Computed values

ωB97X-D3(BJ) predicts that the product-complex minimum on the gas-phase potential energy surface for WF6 + HOSiH2OSiH2OH → W(OSiH2OSiH2OH)F5 + HF (singlet; path: proton relay through the neighboring OH; second reactant: a molecular model of a pair of neighbouring silanols; surface modeled: silica) has a distance between the W and O atoms that become bonded in the reaction of 1.81 Å, a Mayer bond order of the W–O bond formed in the reaction of 1.30, a distance between the H and F atoms that become bonded in the reaction of 0.95 Å, a Mayer bond order of the H–F bond formed in the reaction of 0.89, a distance between the H and O atoms that become bonded in the reaction of 0.97 Å and a Mayer bond order of the H–O bond formed in the reaction of 0.91. B3LYP-D4/C-PCM predicts that the second transition state in the aqueous cleavage of the W-O bond of WO2(OH)-OWO2OH (a cluster model of WO3) by HF with H3O⁺ (3 further explicit waters, etchant at 1 mol/L, its parts already together, a path on which the metal first binds the new group; at this point: H transfer) has a W–O(leaving group) distance of 1.963 Å and an imaginary-mode frequency νi (magnitude) of 570 1/cm. B3LYP-D4/C-PCM gives the transition state in the aqueous cleavage of the W-O bond of WO2(OH)-OWO2OH (a cluster model of WO3) by OH⁻ (1 further explicit water, etchant at 1 mol/L, hydrolysis; at this point: W-O breaks) a W–O(leaving group) distance of 2.938 Å and an imaginary-mode frequency νi (magnitude) of 81 1/cm. PBE0-D3(BJ) predicts that gaseous WOF4(AsH3) has a r(W-O) between the central atom and the ligand of 1.670 Å, a r(W-F) between the central atom and the ligand of 1.853 Å, a r(W-As) between the central atom and the ligand of 3.076 Å, a q(W) of the central atom, IAO of 2.22 e and a Q_Bader of the central W of 3.26 e. PBE0-D3(BJ) predicts that gaseous WOF4(PMe3) has a r(W-O) between the central atom and the ligand of 1.681 Å, a r(W-F) between the central atom and the ligand of 1.862 Å, a r(W-P) between the central atom and the ligand of 2.813 Å, a q(W) of the central atom, IAO of 2.18 e and a Q_Bader of the central W of 3.25 e. ωB97X-D3(BJ) gives gaseous WO2Br (name: bromodioxotungsten) a center–ligand internuclear distance R(W–O) of 1.696 Å, a W-Br internuclear distance of 2.409 Å, an angle Br-W-O of 120 ° and a ∠O–W–O of 111 °. ωB97X-D3(BJ) predicts that gaseous WO2I2⁻ (doublet, anion of: diiododioxotungsten) has a center–ligand internuclear distance R(W–O) of 1.722 Å, a center–ligand internuclear distance R(W–I) of 2.676 Å, a ∠I–W–I of 94 °, a smallest iodine–tungsten–oxygen angle of 111 °, a largest ∠I–W–O of 112 ° and a ∠O–W–O of 115 °. ωB97X-D3(BJ) predicts that gaseous WOI (name: iodooxotungsten) has a W-O internuclear distance of 1.683 Å, a W-I internuclear distance of 2.615 Å and an angle I-W-O of 137 °. r2SCAN predicts that the W-O pair (W on Cu's site and interstitial O) in Cu (Fm-3m) (108-site supercell) has a d(W–O) in the lowest-energy structure found of 1.90 Å. ωB97X-D3(BJ) predicts that gaseous WOF4⁻ (doublet, anion of: tetrafluorooxotungsten) has a W-O internuclear distance of 1.693 Å, a center–ligand internuclear distance R(W–F) of 1.936 Å, a smallest fluorine–tungsten–fluorine angle of 84 °, a max. bond angle F-W-F of 143 °, a smallest fluorine–tungsten–oxygen angle of 108 ° and a largest ∠F–W–O of 109 °. B3LYP-D4/C-PCM gives the first transition state in the aqueous cleavage of the W-O bond of WO2(OH)-OWO2OH (a cluster model of WO3) by Cl⁻ (3 further explicit waters, etchant at 1 mol/L, a path on which the metal first binds the new group; at this point: W-Cl forms) a W–O(leaving group) distance of 1.875 Å, an imaginary-mode frequency νi (magnitude) of 67 1/cm, an internuclear distance of the nascent W–Cl bond of 3.240 Å and an angle between the incoming and leaving groups at the reaction center of 78 °. PBE0-D3(BJ) predicts that gaseous WO2H2 has a r(W-O) between the central atom and the ligand of 1.684 Å, a r(W-H) between the central atom and the ligand of 1.724 Å, a q(W) of the central atom, IAO of 1.58 e and a Q_Bader of the central W of 2.50 e. ωB97X-D3(BJ) gives gaseous WOCl3⁻ (triplet, anion of: trichlorooxotungsten) a W-O internuclear distance of 1.700 Å, a minimum center–ligand bond length r(W–Cl) of 2.351 Å, a largest W–Cl separation between centre and ligand of 2.383 Å, a smallest chlorine–tungsten–chlorine angle of 95 °, a max. bond angle Cl-W-Cl of 124 ° and a smallest chlorine–tungsten–oxygen angle of 111 °. ωB97X-D3(BJ) predicts that gaseous WOBr⁺ (triplet, cation of: bromooxotungsten) has a W-O internuclear distance of 1.642 Å, a W-Br internuclear distance of 2.323 Å and an angle Br-W-O of 110 °. ωB97X-D3(BJ) gives gaseous WOCl⁺ (triplet, cation of: chlorooxotungsten) a W-O internuclear distance of 1.642 Å, a W-Cl internuclear distance of 2.185 Å and an angle Cl-W-O of 111 °. ωB97X-D3(BJ) gives the gas-phase reaction WF6 + SiH3OH → W(OSiH3)F5 + HF (second reactant: a molecular model of a lone silanol, in its smallest model; surface modeled: silica) a length of the newly formed W–O bond in the first product of 1.82 Å, a Mayer bond order of the first product's new tungsten–oxygen bond of 1.25, a first product's Hirshfeld charge on tungsten of 0.96 e, a length of the newly formed H–F bond in the second product of 0.93 Å and a H-F Mayer BO (bond formed, product 2) of 0.97.